Calculated properties

ScCo4Ni [F-43m] by r2SCAN -> volume 12 Å³/atom
Ba2MnTcO6 [Pmn21] by r2SCAN+U -> theoretical band gap 1.3 eV
LaHg2MoF6 [Fm-3m, no. 225] by r2SCAN+U -> volume 18 Å³/atom
BeGeV2O8 [P-4, no. 81] by DD-r2SCANH with spin-orbit coupling -> excess of the least direct gap over the band gap by DD-r2SCANH 0.00 eV